Q: What does r²SCAN+U give for CrCoY₂O₆ in P2₁/c?
A: The nearest neighbours (Co–O) is 1.92 Å, the nearest neighbours (Cr–O) is 1.97 Å and the nearest neighbours (Y–O) is 2.23 Å.

Task: estimate the r²SCAN result for RhSr₂TeO₆ in C2/m.
Answer: shear modulus 49.9 GPa, Young's modulus 132 GPa, Poisson ratio 0.32, density 6.04 g/cm³, hydrostatic bulk modulus 116 GPa and universal anisotropy index 2.0

Task: estimate the r²SCAN+rVV10 result for HfNaKCl₆ in P3̄1c.
Answer: electron density of states mass 18 m_e, effective density of conduction states at 300 K 1.9e+21 per cm³, distance to the next conduction band 0.00 eV, hole mass 14 m_e, hole density of states mass 23 m_e and effective density of valence states at 300 K 2.7e+21 per cm³

Task: estimate the r²SCAN result for BaCo2Al3 in Cmcm.
Answer: magnetic moment 0.00 μB per atom

Task: estimate the r²SCAN+U result for CoK₂Si₃O₈ in P1.
Answer: other spins edge below the valence band top 0.61 eV and other spins edge above the conduction band bottom 0.11 eV

Q: What does r²SCAN give for InAuSm in P6̄2m?
A: The states at Fermi level with spin-orbit coupling is 0.40 per eV per atom.

Task: estimate the r²SCAN result for Ba3HfNb4O15 in P4bm.
Answer: energy above hull 25 meV/atom, cohesive energy 6.73 eV/atom, density 6.14 g/cm³ and formation energy with spin-orbit coupling -3.216 eV/atom

Task: estimate the r²SCAN+rVV10 result for Y₈AsTe₃S₃ in R3̄m.
Answer: field gradient Vzz (As) -1.38 ×10²¹ V/m², field gradient's asymmetry (As) 0.00, quadrupole coupling size (As) 10.4 MHz, highest NQR line (As) 5.18 MHz, field gradient Vzz (Te) -6.51 ×10²¹ V/m² and field gradient's asymmetry (Te) 0.51

Task: estimate the r²SCAN result for Zn₃Ag₂F₈ in C2/m.
Answer: electron effective mass 0.50 electron masses

Task: estimate the HSE06 result for Ba3Sb2O6 in C2/m.
Answer: calculated band gap 2.04 eV

Q: What does r²SCAN give for BiAg₃O₃ in I4₁?
A: The electrons per atom (filled shells, O 2p) is 5.0 and the band centre from the valence band top (filled shells, O 2p) is -3.25 eV.

Q: What does r²SCAN+rVV10 give for RbLiNpSe3 in Cmcm?
A: The electron effective mass is 4.10 electron masses.

Task: estimate the r²SCAN+rVV10 result for BiCa₂Rb₂P in P4mm.
Answer: hole mass (in the ab plane) 1.3 m_e

Q: What does r²SCAN+U give for MgNiO3 in R-3?
A: The electron mass (in the ab plane) is 6.5 m_e and the electron mass (along c) is 4.7 m_e.

Task: estimate the HSE06 result for Sr₂MnP₃O₁₁ in P2₁/c.
Answer: sizes of the largest moments within atomic spheres (Mn) 3.36 μB

Task: estimate the r²SCAN+rVV10 result for PtLa₂Te in P6₃/mmc.
Answer: mean interband ε2 from 800 to 2500 nm 22